Simulation summary

Within r²SCAN+rVV10, Sr3PCl3 in #221 is found to have a crystallographic density Dx of 3.09 g cm⁻³, a formation energy ΔEcp relative to the most competing phases of 1 meV atom⁻¹ and a cohesive energy of 4.29 eV/atom.
Li2SrTiSe4 in #70 was studied in DFT (PBE), where its volume equals 25.4 Å^3/atom.
K2PdAs2 in #63 was studied in an optimally tuned hybrid (PBE-based, with a spin-orbit correction), where its calculated lowest direct band gap minus fundamental band gap from the optimally tuned hybrid equals 0.02 eV.
BiTeF in #186 was studied in DD-r²SCANH with spin-orbit coupling, where its excess of the smallest direct bandgap over the fundamental bandgap at the DD-r2SCANH level equals 0.26 eV.
La9Mg5Al2 in #123 was studied in DFT (r2SCAN), where its crystallographic density Dx equals 4.73 g cm⁻³, its cohesive energy equals 3.35 eV/atom and its DOS(EF) equals 0.74 per eV per atom.
ZrAsH in #194 was studied in DFT (PBE), where its volume equals 14.1 Å^3/atom.
Within r²SCAN+rVV10, PdICl in #29 is found to have a volume of 27.0 Å^3/atom.
WRe2B in Cmcm was studied in DFT (r2SCAN), where its formation energy per atom equals -0.25 eV/atom.
wurtzite-stannite Cu2HgSiSe4 was studied in DFT (r2SCAN), where its crystallographic density Dx equals 6.19 g cm⁻³, its formation energy ΔEcp relative to the most competing phases equals -3 meV atom⁻¹ and its cohesive energy equals 3.23 eV/atom. When it is measured, the density is 6.248 g/cm³ (wurtz-stannite, 300 K, X-ray).
Ni2BeZn in #225 was studied in DFT (r2SCAN), where its volume equals 10.3 Å^3/atom.
ordered MnCr2Te0.5Se3.5 in #160 was studied in DFT (r2SCAN), where its volume equals 22.3 Å^3/atom.
Dy2WOsB4 in #31 was studied in DFT (PBE), where its crystallographic density Dx equals 12.03 g cm⁻³, its formation energy ΔEcp relative to the most competing phases equals 44 meV atom⁻¹ and its DOS(EF) equals 0.20 per eV per atom.
Within DFT (r2SCAN), aragonite-type europium(II) carbonate is found to have a maximum local magnetic moment of 6.79 Bohr magnetons, a magnetic polarization J of 1.27 T and an energy change from FM to the most stable non-FM ordering of 2 meV per magnetic atom.
Hf4CoP in #150 was studied in DFT (r2SCAN), where its formation energy per atom equals -0.55 eV/atom.
Co2Be3Si in #139 was studied in DFT (r2SCAN), where its maximum local magnetic moment equals 0.64 Bohr magnetons, its magnetic polarization J equals 0.14 T, its magnitude of the spin polarisation of the Fermi-level density of states equals 40 % and its energy change from FM to the most stable non-FM ordering equals 6 meV per magnetic atom.
GdYb2SnN in #123 was studied in DFT (r2SCAN), where its volume equals 22.2 Å^3/atom.
Ca2MnP2 in Ibam was studied in DFT (PBE), where its volume equals 21.8 Å^3/atom.
AgSbP2Se6 in #163 (nonmagnetic calculation) was studied in DFT (r2SCAN), where its crystallographic density Dx equals 4.72 g cm⁻³ and its cohesive energy equals 2.93 eV/atom.
Within r²SCAN+rVV10, Cs5S2Cl in #14 is found to have a net magnetic moment μ of 0.00 Bohr magnetons per atom.
Within DFT (r2SCAN), Ag5Re3O12 in #150 is found to have a volume of 17.4 Å^3/atom.
Within r²SCAN+rVV10, In3O4F in C2/m is found to have a formation energy per atom of -1.95 eV/atom.
CaNi2Pt3 in #191 was studied in DFT (r2SCAN), where its maximum local magnetic moment equals 0.50 Bohr magnetons, its magnetic polarization J equals 0.00 T, its magnitude of the spin polarisation of the Fermi-level density of states equals 0.0 % and its energy change from FM to the most stable non-FM ordering equals -13 meV per magnetic atom.
PdIrSe2 in #84 was studied in DFT (r2SCAN), where its crystallographic density Dx equals 9.69 g cm⁻³, its formation energy ΔEcp relative to the most competing phases equals 207 meV atom⁻¹, its cohesive energy equals 4.21 eV/atom and its DOS(EF) equals 0.54 per eV per atom.
Within DFT (r2SCAN), TlTaTe3 in #194 is found to have a volume of 33.0 Å^3/atom.
Pd6As2Se11 in #1 was studied in DFT (r2SCAN), where its net magnetic moment μ equals 0.00 Bohr magnetons per atom.
Within r²SCAN+rVV10, KSbO3 in R-3 is found to have a net magnetic moment μ of 0.00 Bohr magnetons per atom.
Within DFT (r2SCAN), La2In3Sn3 in #47 is found to have a formation energy per atom of -0.60 eV/atom.
ReO3Cl in P21/c was studied in r²SCAN+rVV10, where its E_latt equals 72.4 kJ/mol.
Ba2BiO4 in #64 was studied in DFT (r2SCAN), where its crystallographic density Dx equals 7.06 g cm⁻³, its formation energy ΔEcp relative to the most competing phases equals 2 meV atom⁻¹, its cohesive energy equals 4.76 eV/atom and its DOS(EF) equals 0.12 per eV per atom.
U4BeSi3 in #140 was studied in DFT (r2SCAN), where its formation energy per atom equals -0.26 eV/atom.
Within DFT (r2SCAN), CuZn3 in #166 is found to have a formation energy per atom of -0.01 eV/atom. Experiment gives CuZn3 (phase not stated) a formation enthalpy of -30.1 kJ/mol (298 K).
lithium hexafluoroarsenate in #148 was studied in r²SCAN0, where its net magnetic moment μ equals 0.00 Bohr magnetons per atom.